compound & symmetry & system & method & energy in RPBE above the mixture of its competing phases [meV per atom] \\
\hline
Th$_{2}$GeN$_{2}$ & I4/mmm, no. 139 & compare: mixture & RPBE against the same mixture relaxed again & 69 \\
YCoGa & Pnma & compare: mixture & RPBE against the same mixture & -21 \\
Sb(SH)S & Pnma, no. 62 & compare: mixture & RPBE against the same mixture relaxed again & -4 \\
Ca$_{2}$Ir$_{2}$O$_{7}$ & Fd$\bar{3}$m, no. 227 & compare: mixture & RPBE against the same mixture relaxed again & -19 \\
Sc3RhC4 & C2/m & compare: mixture & RPBE against the same mixture relaxed again & 12 \\
Hf$_{5}$TaOs$_{4}$ & P4/mmm, no. 123 & compare: mixture & RPBE against the same mixture relaxed again & 40 \\
Zr$_{4}$Ir & I4/m, no. 87 & compare: mixture & RPBE against the same mixture relaxed again & 43 \\
YAM (YAM) & - & compare: mixture & RPBE against the same mixture relaxed again & -27 \\
Ag$_{3}$BiTe$_{3}$ & R$\bar{3}$, no. 148 & compare: mixture & RPBE against the same mixture relaxed again & 41 \\
C15 LaPt2 & Fd-3m & compare: mixture & RPBE against the same mixture relaxed again & 18 \\
LiCa$_{2}$Si$_{2}$ & C2/m, no. 12 & compare: mixture & RPBE against the same mixture relaxed again & 31 \\